Calculated properties

* SbOCl3 in C2/m: rev-vdW-DF2 calculated energy gap 1.19 eV
* Hg2Zn2S3Te in R3m: PBEsol V/N 24.2 Å³/atom
* CSe2 in P-3m1: TPSS electronic density of states near the Fermi level (within about 0.2 eV) 0.600 states/eV per atom, mean Fermi velocity ⟨v_F⟩ 6.012 10⁵ m/s
* Ru4CoPtAl6 in P4/mmm, +0.5% isotropic strain within the (001) plane: AM05 electronic density of states near the Fermi level (within about 0.4 eV) 0.623 states/eV per atom